Calculated properties

MoAl4 (Cm); r2SCAN meta-GGA; shear modulus: 80.5 GPa; Young's modulus: 197 GPa; Poisson ratio: 0.23; density: 4.28 g/cm³; hydrostatic bulk modulus: 119 GPa; universal anisotropy index: 0.25 [lab value: density 4.287 g/cm³ (X-ray)]
ilmenite CdSnO3; r2SCAN meta-GGA; shear modulus: 49.5 GPa; Young's modulus: 134 GPa; Poisson ratio: 0.35; density: 7.13 g/cm³; hydrostatic bulk modulus: 147 GPa; universal anisotropy index: 0.87 [lab value: CdSnO3 (perovskite type, Pnma): density 7.615 g/cm³ (X-ray cell volume); CdSnO3 (phase not stated): bulk modulus 185 GPa]